Computed values

Formula	Case	Functional	Remark	ECoN in cation layer 1 (numbered from the positive face of the polarization)	ECoN in cation layer 2 (numbered from the positive face of the polarization)	ECoN in cation layer 3 (numbered from the positive face of the polarization)	ECoN in cation layer 4 (numbered from the positive face of the polarization)	ECoN in cation layer 5 (numbered from the positive face of the polarization)	ECoN in cation layer 6 (numbered from the positive face of the polarization)
freestanding polar orthorhombic (Pmn2_1) HfO₂ (101) slab with 6 cation layers	(hkl) on the 3.4 × 5.1 × 3.8 Å cell, H₂O coverage of 1 per 26 Å² in-plane cell on each side, faces designated by the polarization before relaxation	r2SCAN+rVV10	not checked against measurements; the film left that phase as it relaxed, and what it became depends on the search	5.8	6.6	6.7	6.7	6.6	6.2